| Formula | Case | Functional | Remark | Result |
|---|---|---|---|---|
| NH3/C54-TiSi2(001) adsorption system with a bare substrate | coverage 0.64 per nm², intact | RPBE | the thin slab distorts; the surface is metastable, as it has a lower form | shortest adsorbate–surface N–Ti distance 2.30 Å |
| NMe3 adsorbed on TiN(111), with a full layer of O in the places of the next N | coverage 1.08 per nm², intact | r2SCAN+rVV10 | an idealized termination; a bond of the surface opens | shortest adsorbate–surface N–Ti distance 2.13 Å; largest change in C–N bond distance upon adsorption 0.031 Å; largest change in C–H bond distance upon adsorption -0.011 Å |
| NH3 adsorbed on bare Ti(0001) | coverage 0.84 per nm², intact | RPBE | the slab's magnetism is unchecked | shortest adsorbate–surface N–Ti distance 2.26 Å |
| SiH2(NEt2)2 adsorbed on bare anatase TiO2(101) | coverage 0.52 per nm², intact | r2SCAN+rVV10 | partly dissociated, with a bond stretched by over 18%; at best metastable, as a reacted form is lower in r2SCAN+rVV10 | shortest adsorbate–surface N–Ti distance 2.18 Å; shortest adsorbate–surface Si–O distance 1.67 Å; largest change in Si–N bond distance upon adsorption 0.384 Å; largest change in C–N bond distance upon adsorption 0.041 Å; largest change in Si–H bond distance upon adsorption -0.018 Å |
| N/γ-TiAl(110) (Al termination) | - | rev-vdW-DF2 | - | shortest N-Ti distance (adsorbate N, surface Ti) 1.95 Å; shortest N-Al distance (adsorbate N, surface Al) 1.96 Å |
| surface-bound SiHN(CH3)2 on (210)-oriented TiSi (silicon termination, axial lengths b < c < a) | - | rev-vdW-DF2 | - | shortest N-Ti distance (adsorbate N, surface Ti) 2.22 Å; shortest Si(adsorbate)–Si(surface) bond length 2.43 Å; shortest Si-Ti distance (adsorbate Si, surface Ti) 2.53 Å; C-N bond length of the adsorbed species 1.48 Å; N-Si bond length of the adsorbed species 1.86 Å; Si-H bond length of the adsorbed species 1.51 Å |
| HN(CH3)2(ads) on Ti5Si3(0001) with Si/Ti termination | - | rev-vdW-DF2 | the program warned about an electronic state | shortest N-Ti distance (adsorbate N, surface Ti) 2.27 Å; C-N bond length of the adsorbed species 1.48 Å |
| NH3 adsorbate on a clean TiC(100) substrate | coverage 0.82 per nm², intact | vdW-DF2 | - | shortest adsorbate–surface N–Ti distance 2.36 Å |